DFT results

Formula, Space group, Case, Theory, Remark, Result
adsorbed H2O on Al-terminated Al3Ti(110), -, -, detailed balance with unit sticking on r2SCAN+rVV10//rev-vdW-DF2, the same calculation in rev-vdW-DF2 missed its lab check on binding energies, log10 of the desorption rate constant in s⁻¹ at 200 °C 9.3; log10 of the desorption rate constant in s⁻¹ at 300 °C 10.3; log10 of the desorption rate constant in s⁻¹ at 400 °C 10.9
dmap adsorbed on Ni/Si-terminated NiSi(111) precovered with 7.8 O per nm², -, "1.16 nm² cell, dmap: 1-dimethylamino-2-propoxide", r2SCAN+rVV10//rev-vdW-DF2, the same calculation in rev-vdW-DF2 missed its lab check on clean surfaces; the surface itself rearranges; the layer rearranges into a lower form than its reference; the layer has a lower arrangement that the search missed; the search may have missed a lower arrangement of the layer, "reaction energy of formation from gaseous CH4, H2O, NH3 and H2 2.84 eV; adsorption energy penalty vs. the clean surface (positive = weaker binding) 0.14 eV"
gaseous Ir(Me-amd)(CO)2, -, "10 Pa in 100 Pa of N2, Me-amd: N,N'-dimethylacetamidinate", unimolecular rate theory on CCSD(T)//PBE0-D3(BJ), the same calculation in ωB97M-V missed its lab check on main-group rates, "upper bound on the total one-step unimolecular decomposition rate constant, as log10(k/s⁻¹), at 100 °C -19.7; upper bound on the total one-step unimolecular decomposition rate constant, as log10(k/s⁻¹), at 200 °C -11.7; upper bound on the total one-step unimolecular decomposition rate constant, as log10(k/s⁻¹), at 300 °C -6.5; upper bound on the total one-step unimolecular decomposition rate constant, as log10(k/s⁻¹), at 400 °C -2.8; temperature at which the upper bound on the total single-step unimolecular decomposition rate constant reaches 0.01 s⁻¹ 425 °C"
Cl at the Ir(111)/N-terminated wurtzite AlN(000-1) coincidence interface, -, "solute on the most open Ir site, one per 0.77 nm², 4:3 cell match, 30° rotation, AlN strain 1% and 1%", r2SCAN meta-GGA, "not checked against measurements; an idealized interface, with no sites tried inside the AlN", energy change on moving the solute from a substitutional site in bulk Ir to the segregation site -2.82 eV
amorphous In-Ga-Zn oxide (In:Ga:Zn = 4:1:1), -, "O atom (bonded to 3 In; 2.81 Å from the defect) at an O vacancy (charge 0; the missing O was bonded to 3 In; nearest metals In at 1.5 Å, In at 1.9 Å, In at 2.9 Å, In at 3.5 Å and In at 3.7 Å)", r2SCAN meta-GGA, not checked against measurements; a learned potential made the glass; the structure isn't a minimum in HSE06; with the core hole its sign may differ, O 1s BE shift (initial state only) vs. mean O BE of the defect-free film -0.36 eV; initial-state oxygen 1s core-electron binding energy minus that of the same atom without the defect -0.01 eV
adsorbate-free Ru(0001), -, "C atom (in CH3; bonded to 3 H, and to 3 Ru of the surface; one of 2 alike) of reacted GaMe3 (split into CH3Ga (on Ru) and 2 × CH3 (on Ru)), adsorbed at a surface density of 0.99 × 10¹⁴ per cm²", RPBE ΔSCF on r2SCAN+rVV10 geometries, "its lab check passed, but had no case like this; other products may be lower", C 1s core-electron binding energy (CEBE) from EF on a scale anchored to one measured line 284.22 eV
monoclinic HfO2, P21/c, "Co on Hf's site, charge +1, spin 1, about C1 symmetry, nucleus: O with 3 Hf at 2.04 to 2.17 Å, 4.01 Å from the atom with the most spin", HSE06 hybrid DFT, "a lower, rearranged state exists; the ground state is unsure", p contribution to the site's PAW-sphere spin magnetisation 0.034 electrons
hydroxyl-covered (0001) face of alpha-Al2O3 bearing 15.3 bridged OH groups per square nanometre, -, "C atom (in C12H27HfO3; bonded to 3 H and C; one of 9 alike) of the adsorbed product of the step O-H* + Hf(OtBu)4 → O-Hf(OtBu)3* + tBuOH, adsorbed at a surface density of 0.73 × 10¹⁴ per cm²", HSE06 ΔSCF on r2SCAN+rVV10 geometries, "its lab check passed, but had no case like this; the product may have lower forms", carbon 1s ionisation energy referred to the adsorbate-free surface's vacuum level after calibration against a single measured line 288.71 eV
AlN, -, "Al-site vanadium, +2 charge state, 1 × 10²⁰ defects per cm³, excluding scattering by free carriers, isotropic average", PBEsol (partly with r2SCAN force constants) + T-matrix and Boltzmann transport, the same calculation in r2SCAN missed its lab check on dopants that give free carriers; the defect's scattering is probably a little low, relative decrease in lattice thermal conductivity κL at 300 K 38 %; increase in thermal resistivity at 300 K 2.0 m K/kW
gaseous GeCl3(OEt)⁺, -, "doublet, cation of: trichloro(ethoxy)germane", ωB97X-D3(BJ), the ion is at best metastable, Hirshfeld charge on Ge 0.53 e; minimum Hirshfeld charge on a single Cl atom -0.01 e; Hirshfeld charge of the most positive chlorine atom 0.00 e; Hirshfeld fragment charge of the ethoxido ligand 0.47 e; net Hirshfeld spin population at the Ge site 0.01; lowest Hirshfeld spin population on a single Cl atom 0.00
bixbyite In2O3, Ia-3, "Sc on In's site, in its lowest form at each charge", HSE06 hybrid DFT, not checked against measurements, lowest principal elastic dipole moment at charge 0 (positive sign: defect expands the lattice) -3.1 eV; middle principal value of the elastic dipole tensor Pij at q = 0 (positive = expands the crystal) -2.9 eV; maximum eigenvalue of the elastic dipole tensor Pij for q = 0 (positive = expansive) -2.8 eV
"SiMe3(OMe) adsorbed on bare cubic TaN(100), distorted", -, "not dissociated, surface concentration 0.65E14 cm-2", rev-vdW-DF2, "the thin slab distorts; the surface is metastable, as it has a lower form; at best metastable, as a reacted form is lower in r2SCAN+rVV10", shortest O(adsorbate)-Ta(surface) bond length 2.32 angstrom
isolated neutral Cu–Zr diatomic system, -, "lowest-energy state found, separate α and β spatial orbitals", scalar-relativistic r2SCAN, -, N↑ − N↓ at 2 Å separation 3; N↑ − N↓ at 2.2 Å separation 3
wet-chemical oxidation by aqueous HO2⁻ of the Ge-H bond in GeH(GeH3)2-H (cluster model for germanium), -, "no further explicit waters, etchant at 1 mol/L, one-step oxidation", ωB97M-V/C-PCM//B3LYP-D4, "this method missed its lab check; the change with temperature is unreliable; B3LYP-D4 and ωB97M-V disagree, so the saddle may be misplaced; probably too high, as this functional overestimates saddles with a long O-O bond; with so few waters the separated reactants lie too high, so the etchant seems too reactive; ωB97M-V's barriers for Ge and SiGe are far above those from measured etch rates", log10 of the per-bond transition state theory rate in s⁻¹ at 80 °C in 1 M etchant -3.6
CuAl2, I4/mcm, "free-standing 0.5 nm thick (100) film, 5 atomic layers, both faces Al-terminated and cut 1.09 Å above the next Al layer", PBEsol on rescaled r2SCAN geometries, -, N(EF) 0.531 states/(eV atom)
3L-MoSe2 with AbA/CaC/AbA stacking order, -, "site order: bottom to top, uppercase = anion", rev-vdW-DF2 with spin-orbit coupling, not checked against measurements, average electrostatic potential at the atoms of layer 2 relative to those of layer 1 (layers numbered from the bottom) 60.7 mV; average electrostatic potential at the atoms of layer 3 relative to those of layer 2 (layers numbered from the bottom) -60.7 mV
"InGaZnO4 (amorphous, quench rate = 270 K/ps)", -, "O atom (bonded to 1 In and 2 Ga; 2.68 Å from the defect) at an O vacancy holding one H (charge -1; as H on metal; the missing O was bonded to 2 In and 1 Zn; nearest metals In at 1.9 Å, In at 2.0 Å, In at 2.6 Å, Ga at 3.2 Å and Ga at 3.3 Å)", HSE06 on r2SCAN geometries, "such values missed their lab check; a learned potential made the glass; metals trap two of the electrons, and in HSE06 such forms are almost never as stable as charge +1; includes a lasting rearrangement of the glass", C_Q(¹⁷O) 5.20 MHz
interstitial C at the coincidence interface of Si-terminated NiSi2(111) with Ti-terminated TiN(111), -, "one solute atom per 0.88 nm², matched at 7:12 surface cells, rotated by 10.9°, TiN strained by -2.8% and -2.8%", r2SCAN meta-GGA, "this method missed its lab check; an idealized interface, with no sites tried inside the TiN; the conductor would break within itself first", "change in ideal work of separation per segregant atom, Rice-Wang thermodynamic model, segregant on the TiN fracture surface (negative if embrittling) -0.98 eV; shift in the work of separation per unit interface area due to segregation, for cleavage leaving the solute on TiN -0.18 J/m2"
HCOOH on the hydroxylated (-111) facet of monoclinic-phase ZrO2 bearing 4.5 bridging OH nm⁻², -, "not dissociated, surface concentration 0.75E14 cm-2", r2SCAN+rVV10, "not checked against measurements; at best metastable, as a reacted form is lower in r2SCAN+rVV10; a bond of the surface opens", "electronic adsorption energy ΔE_ads, exothermic negative -1.18 eV"
Al2Pt3Sr, P6/mmm, at the r2SCAN equilibrium geometry, r2SCAN with spin–orbit coupling + Boltzmann transport with a constant mean free path, the same calculation in r2SCAN missed its lab check; so anisotropic that a polycrystal's value can lie far from the mean, "ordinary low-field Hall coefficient RH for B ∥ a at 295 K (negative for electrons) 2.81 ×10⁻¹⁰ m³/C; low-field ordinary Hall coeff. (295 K, B ∥ c, n-type negative) -13.1 ×10⁻¹⁰ m³/C; 295 K ordinary Hall coeff. (low field, avg. over directions, − for electrons, + for holes) -2.50 ×10⁻¹⁰ m³/C"
CoGa3, P42/mnm, r2SCAN structure, r2SCAN meta-GGA, -, "ρλ along the a axis at constant λ 36.1 ×10⁻¹⁶ Ω m²; resistivity–mean free path product for transport along c, constant-λ approximation 31.2 ×10⁻¹⁶ Ω m²; ρ0λ from the directionally averaged conductivity in the constant-mean-free-path approximation 34.3 ×10⁻¹⁶ Ω m²"
gaseous GaH3(CO), -, name: carbonyltrihydridogallium, ωB97M-V without VV10//ωB97X-D3(BJ), not checked against measurements, mean static electronic polarisability 7.18 Å^3
"Y,Ti-codoped polar orthorhombic (Pca2_1) HfO2 with Y on 6.25% and Ti on 3.12% of the cation sites and compensating vacancies on 1.56% of the O sites", -, "at zero stress, one Hf29Y2TiO63 SQS realization, spatially uniform switching, roles of polar and spacer layers exchanged", r2SCAN meta-GGA, not checked against measurements; another path to the same state is lower, ΔEsw (switching barrier) 62.9 meV per formula unit
layered hexagonal (held flat) GaN with Zn on 8.33% of the cation sites and Ti on 8.33% of the cation sites, -, "stress-free, one quasi-random Ga40Zn4Ti4N48 cell", r2SCAN meta-GGA, not checked against measurements, E − Ewz 380.8 meV per formula unit